Calculated properties

α-cristobalite SiO2(101) with 4.9 single silanols per nm², recoil ejection of Si(OH) from the surface, kick along the outward normal to the group Si(OH) as a whole, which has 3 Si-O bonds to the surface and whose Si lies 1.59 Å below the highest atom, 1.63 nm² cell at 0 K, one trajectory after a recoil of 25.19 eV by r²SCAN molecular dynamics => restoring force on Si(OH) at 58.25 fs 1.30 eV/Å, restoring force on Si(OH) at 71.58 fs 1.09 eV/Å, restoring force on Si(OH) at 86.33 fs 0.39 eV/Å